tetragonal BaAlAu2Ga in I-4m2 (at the lattice parameters of BaMgAu2Ga) was studied in r²SCAN, where its c-axis resistivity–mean free path product equals 32.58 10⁻¹⁶ Ω m². Within r²SCAN, trigonal La2Ag2SiZn in P3m1 (at the lattice parameters of La2Ag2SiSn) is found to have a c-axis resistivity–mean free path product of 12.88 10⁻¹⁶ Ω m². CaMgSi2Al in I-4m2 (on the lattice of CaMgGa2Al) was studied in GGA-PBEsol, where its c-axis resistivity–mean free path product equals 8.627 10⁻¹⁶ Ω m². Within r²SCAN, tetragonal Y2IrPdC in P4/mmm is found to have a c-axis resistivity–mean free path product of 8.457 10⁻¹⁶ Ω m². Within GGA-PBEsol, hexagonal Rh2Sb in P63/mmc is found to have a c-axis resistivity–mean free path product of 12.23 10⁻¹⁶ Ω m². Within GGA-PBEsol, tetragonal Mo2Ru in P4/mmm is found to have a c-axis resistivity–mean free path product of 6.485 10⁻¹⁶ Ω m². tetragonal La3In2 in I4/mmm was studied in GGA-PBEsol, where its c-axis resistivity–mean free path product equals 26.25 10⁻¹⁶ Ω m². tetragonal CaRh2GaSi in I4mm was studied in r²SCAN, where its c-axis resistivity–mean free path product equals 11.22 10⁻¹⁶ Ω m². tetragonal SrCa2AuN in P4/mmm was studied in r²SCAN, where its c-axis resistivity–mean free path product equals 21.68 10⁻¹⁶ Ω m². Within r²SCAN, tetragonal Nb3Mo2Ru in P4/mmm is found to have a c-axis resistivity–mean free path product of 10.97 10⁻¹⁶ Ω m². hexagonal LaIrSb in P63/mmc (at the lattice parameters of LaNiSb) was studied in GGA-PBEsol, where its c-axis resistivity–mean free path product equals 10.34 10⁻¹⁶ Ω m². tetragonal BaZn2AgSi in I4mm was studied in r²SCAN, where its c-axis resistivity–mean free path product equals 17.81 10⁻¹⁶ Ω m². tetragonal Ba4AsP in P4/mmm was studied in r²SCAN, where its c-axis resistivity–mean free path product equals 33.82 10⁻¹⁶ Ω m². tetragonal Zn2MgAl2 in I4/mmm was studied in GGA-PBEsol, where its c-axis resistivity–mean free path product equals 24.32 10⁻¹⁶ Ω m². Within r²SCAN, tetragonal NiCuTe in P4/nmm is found to have a c-axis resistivity–mean free path product of 16.08 10⁻¹⁶ Ω m². TaSi2 in P4/nmm (on the lattice of TaGe2) was studied in GGA-PBEsol, where its c-axis resistivity–mean free path product equals 24.19 10⁻¹⁶ Ω m².